First-principles data

We ran HSE on Gd2GeMoO8 (space group #82) and found that its calculated least direct gap is 4.05 eV.